Calculated properties

Task: estimate the VASP (PBEsol with hybrid band edges) result for sodium-doped SnS with a dopant concentration of 10^18 cm⁻³, annealed at 250 °C after growth at 550 °C, an anion share of 1 and a hydrogen partial pressure of 10^−2 bar (remark: hydrogen from H2 or its compound with the anion, whichever gives it the lower chemical potential).
Answer: decimal logarithm of the hole number density per cubic centimetre 19.46, compensating charge density (log10 of the value in cm⁻³) 13.02 and supersaturation in energy terms -0.574 eV

Q: What does our DFT code (r²SCAN) give for tantalum-doped MoS₂ containing 25 mol% WS₂, with a dopant concentration of 10^18.5 cm⁻³, after growth in 10^−4 bar of hydrogen at 800 °C and anion share 0.6 followed by annealing at 675 °C (remark: hydrogen from H2 or its compound with the anion, whichever gives it the lower chemical potential)?
A: The decimal logarithm of the hole number density per cubic centimetre is 18.00, the base-10 logarithm of the equilibrium solubility in cm⁻³ is 20.66 and the supersaturation in energy terms is -1.01 eV.

Q: What does VASP (PBEsol with hybrid band edges) give for Ta-doped (10^19 cm⁻³) WSe₂ alloyed with 35% WS₂ and grown at 900 °C with an anion share of 0.6?
A: The decimal logarithm of the hole number density per cubic centimetre is 17.89 and the supersaturation in energy terms is -0.840 eV.

Task: estimate the VASP (PBEsol with hybrid band edges) result for SnSe, doped with 10^18.5 cm⁻³ Tl, grown at 250 °C with anion share 1.
Answer: decimal logarithm of the hole number density per cubic centimetre 18.50

Q: What does HSE06 defect energies in mass action give for niobium-doped WSe₂ with a dopant concentration of 10^20.6 cm⁻³, annealed at 425 °C after growth at 1100 °C, an anion share of 0.3 and a hydrogen partial pressure of 10^−3.5 bar?
A: The decimal logarithm of the hole number density per cubic centimetre is 20.60, the base-10 logarithm of the equilibrium solubility in cm⁻³ is 21.03 and the supersaturation in energy terms is -0.291 eV.

Task: estimate the DFT code (r²SCAN) result for GaSe, doped with 10^17 cm⁻³ Cd, grown at 800 °C with anion share 1.
Answer: decimal logarithm of the hole number density per cubic centimetre 16.74, compensating charge density (log10 of the value in cm⁻³) 13.21, base-10 logarithm of the equilibrium solubility in cm⁻³ 17.68 and supersaturation in energy terms -0.210 eV

Q: What does VASP (PBEsol) give for tantalum-doped WS₂ with a dopant concentration of 10^20.7 cm⁻³, annealed at 425 °C after growth at 600 °C, an anion share of 0.85 and a hydrogen partial pressure of 10^−3.5 bar (remark: hydrogen from H2 or its compound with the anion, whichever gives it the lower chemical potential)?
A: The decimal logarithm of the hole number density per cubic centimetre is 20.70 and the supersaturation in energy terms is 0.0745 eV.

Task: estimate the DFT code (r²SCAN) result for CuInSe₂:Na ([Na] = 10^15 cm⁻³, growth temperature 350 °C, anion share 1, Cu share 0.75).
Answer: decimal logarithm of the hole number density per cubic centimetre 21.08, compensating charge density (log10 of the value in cm⁻³) 18.34 and supersaturation in energy terms -0.323 eV

Q: What does HSE (25% exact exchange in Si, 33% in Ge) defect energies in mass action give for Ge_(1−x)Si_x (x = 35%) co-doped with 10^20.12 cm⁻³ Ga and 10^20 cm⁻³ Sn and grown at 750 °C?
A: The decimal logarithm of the hole number density per cubic centimetre is 20.12 and the supersaturation in energy terms is -0.0771 eV.

Task: estimate the VASP (PBEsol with hybrid band edges) result for GaAs alloyed with 25% GaP, C-doped to 10^19.25 cm⁻³ and grown at 725 °C with an anion share of 0.
Answer: decimal logarithm of the hole number density per cubic centimetre 18.53, acceptor binding energy 0.0252 eV, compensating charge density (log10 of the value in cm⁻³) 18.68 and supersaturation in energy terms 1.32 eV

Task: estimate the DFT code (r²SCAN) result for aluminum-doped 4H-SiC with a doping concentration of 10^17.7 cm⁻³, annealed at 1250 °C after growth at 2200 °C, an anion share of 1 and a hydrogen pressure of 10^−3 bar (remark: hydrogen from H2 or its compound with the anion, whichever gives it the lower chemical potential).
Answer: decimal logarithm of the hole number density per cubic centimetre 17.24, base-10 logarithm of the equilibrium solubility in cm⁻³ 20.65 and supersaturation in energy terms -2.14 eV

Task: estimate the HSE (25% exact exchange in Si, 33% in Ge) defect energies with mass action result for Ge_(1−x)Si_x (x = 46%) doped with 10^19.6 cm⁻³ Ga and grown at 750 °C.
Answer: decimal logarithm of the hole number density per cubic centimetre 19.60 and supersaturation in energy terms -0.229 eV

Q: What does VASP (PBEsol with hybrid band edges) give for Si, doped with 10^18.6 cm⁻³ B, grown at 1125 °C?
A: The decimal logarithm of the hole number density per cubic centimetre is 18.60, the compensating charge density (log10 of the value in cm⁻³) is 12.44, the base-10 logarithm of the equilibrium solubility in cm⁻³ is 19.83 and the supersaturation in energy terms is -0.500 eV.

Task: estimate the VASP (PBEsol with hybrid band edges) result for a crystal of BP grown at anion share 0.4 and a temperature of 1100 °C, with beryllium doping of 10^19.05 per cm³.
Answer: decimal logarithm of the hole number density per cubic centimetre 18.83, acceptor binding energy 0.0792 eV, compensating charge density (log10 of the value in cm⁻³) 14.73 and supersaturation in energy terms 0.0172 eV

Task: estimate the VASP (PBEsol) result for GaAs, doped with 10^18.85 cm⁻³ Be, grown at 900 °C with anion share 0.54 and 10^0 bar of hydrogen.
Answer: decimal logarithm of the hole number density per cubic centimetre 18.85, acceptor binding energy 0.0202 eV and supersaturation in energy terms -0.985 eV

Task: estimate the HSE (25% exact exchange, 33% in cubic BN) defect energies in mass action result for diamond (C), doped with 10^19.6 cm⁻³ B, grown at 1700 °C with 10^−1 bar of hydrogen, annealed at 600 °C (remark: hydrogen from H2 or its compound with the anion, whichever gives it the lower chemical potential).
Answer: decimal logarithm of the hole number density per cubic centimetre 18.03, base-10 logarithm of the equilibrium solubility in cm⁻³ 19.82 and supersaturation in energy terms -0.161 eV

Q: What does VASP (PBEsol) give for 3C-SiC, doped with 10^17 cm⁻³ Al, grown at 1600 °C with anion share 0?
A: The decimal logarithm of the hole number density per cubic centimetre is 16.97, the compensating charge density (log10 of the value in cm⁻³) is 15.15 and the supersaturation in energy terms is -0.948 eV.

Task: estimate the VASP (PBEsol) result for BP doped to 10^17.15 cm⁻³ with carbon and heat-treated at 700 °C following growth at 1100 °C in 10^−1 bar of hydrogen with the anion chemical potential a fraction 0 of the way from the anion-poor to the anion-rich limit.
Answer: decimal logarithm of the hole number density per cubic centimetre 17.10, acceptor binding energy 0.0616 eV, compensating charge density (log10 of the value in cm⁻³) 14.96 and supersaturation in energy terms -0.268 eV

Q: What does HSE (33% exact exchange) defect energies in mass action give for zinc-doped GaAs containing 50 mol% GaSb, with a dopant concentration of 10^18.17 cm⁻³, after growth in 10^−1 bar of hydrogen at 430 °C and anion share 0.6 followed by annealing at 400 °C?
A: The decimal logarithm of the hole number density per cubic centimetre is 18.17 and the supersaturation in energy terms is -0.501 eV.

Task: estimate the HSE (33% exact exchange) defect energies in mass action result for a crystal of CdTe grown at anion share 0.98 and a temperature of 1000 °C, with lithium doping of 10^20.7 per cm³.
Answer: decimal logarithm of the hole number density per cubic centimetre 19.21, base-10 logarithm of the equilibrium solubility in cm⁻³ 21.22 and supersaturation in energy terms -0.0829 eV

Q: What does VASP (PBEsol with hybrid band edges) give for CuBr with 30% CuI, doped with 10^15 cm⁻³ Li, grown at 200 °C with anion share 1?
A: The decimal logarithm of the hole number density per cubic centimetre is 17.65 and the compensating charge density (log10 of the value in cm⁻³) is 17.87.

Task: estimate the VASP (PBEsol) result for silicon containing 10^19.55 boron atoms per cm³ and grown at 1200 °C.
Answer: decimal logarithm of the hole number density per cubic centimetre 19.55, compensating charge density (log10 of the value in cm⁻³) 13.11 and base-10 logarithm of the equilibrium solubility in cm⁻³ 20.22

Q: What does VASP (PBEsol with hybrid band edges) give for beryllium-doped GaSb with a dopant concentration of 10^18.3 cm⁻³, annealed at 400 °C after growth at 400 °C, an anion share of 1 and a hydrogen partial pressure of 10^−1 bar?
A: The decimal logarithm of the hole number density per cubic centimetre is 18.30, the acceptor binding energy is 0.0101 eV, the compensating charge density (log10 of the value in cm⁻³) is 13.25 and the supersaturation in energy terms is -0.394 eV.

Task: estimate the VASP (PBEsol with hybrid band edges) result for magnesium-doped CuScO₂ with a dopant concentration of 10^17.8 cm⁻³, grown at 450 °C and a hydrogen partial pressure of 10^0 bar with anion and copper shares of 0 and 1 respectively (remark: hydrogen from H2 or its compound with the anion, whichever gives it the lower chemical potential).
Answer: decimal logarithm of the hole number density per cubic centimetre 17.18, compensating charge density (log10 of the value in cm⁻³) 15.3 and supersaturation in energy terms -0.0746 eV

Q: What does VASP (PBEsol with hybrid band edges) give for germanium containing 10^15.1 gallium atoms per cm³, grown in a 10^−2 bar hydrogen atmosphere at 700 °C and then heat-treated at 675 °C?
A: The decimal logarithm of the hole number density per cubic centimetre is 15.10 and the base-10 logarithm of the equilibrium solubility in cm⁻³ is 20.49.

Q: What does VASP (PBEsol) give for a crystal of BAs grown at anion share 0.5 and a temperature of 900 °C, with beryllium doping of 10^19 per cm³?
A: The decimal logarithm of the hole number density per cubic centimetre is 19.00, the acceptor binding energy is 0.0454 eV, the base-10 logarithm of the equilibrium solubility in cm⁻³ is 19.87 and the supersaturation in energy terms is -0.384 eV.

Q: What does our DFT code (r²SCAN) give for CuAlO₂–CuGaO₂ alloy (50% CuGaO₂) doped with Mg to 10^19.9 cm⁻³, grown at 1100 °C, anion share 0.6, copper share 1 and a hydrogen partial pressure of 10^−2 bar, with a post-growth anneal at 600 °C (remark: hydrogen from H2 or its compound with the anion, whichever gives it the lower chemical potential)?
A: The decimal logarithm of the hole number density per cubic centimetre is 19.72, the acceptor binding energy is 0.497 eV and the compensating charge density (log10 of the value in cm⁻³) is 14.68.

Task: estimate the DFT code (r²SCAN) result for Nb-doped (10^20.46 cm⁻³) WS₂ alloyed with 5% MoS₂ and grown at 960 °C with an anion share of 0.85.
Answer: decimal logarithm of the hole number density per cubic centimetre 20.46 and supersaturation in energy terms -0.229 eV

Task: estimate the VASP (PBEsol with hybrid band edges) result for Si with 35% Ge, doped with 10^20.2 cm⁻³ Al, grown at 600 °C with 10^−1 bar of hydrogen, annealed at 300 °C.
Answer: decimal logarithm of the hole number density per cubic centimetre 20.12 and supersaturation in energy terms 0.535 eV

Q: What does VASP (PBEsol) give for ZnTe with 1% ZnSe, doped with 10^19.85 cm⁻³ P and 10^16 cm⁻³ Cl, grown at 1000 °C with anion share 0.22?
A: The decimal logarithm of the hole number density per cubic centimetre is 19.85, the acceptor binding energy is 0.0453 eV, the base-10 logarithm of the equilibrium solubility in cm⁻³ is 20.33 and the supersaturation in energy terms is -0.275 eV.

Q: What does VASP (PBEsol with hybrid band edges) give for Ge-doped (10^19.38 cm⁻³) GaSb alloyed with 35% AlSb and grown at 700 °C with an anion share of 0?
A: The decimal logarithm of the hole number density per cubic centimetre is 19.37, the base-10 logarithm of the equilibrium solubility in cm⁻³ is 20.29 and the supersaturation in energy terms is -0.314 eV.

Q: What does VASP (PBEsol) give for zinc-doped GaAs with a dopant concentration of 10^20.2 cm⁻³, annealed at 500 °C after growth at 1000 °C, an anion share of 0.55 and a hydrogen partial pressure of 10^−2 bar?
A: The decimal logarithm of the hole number density per cubic centimetre is 20.20, the acceptor binding energy is 0.0212 eV, the compensating charge density (log10 of the value in cm⁻³) is 15.98 and the supersaturation in energy terms is -0.438 eV.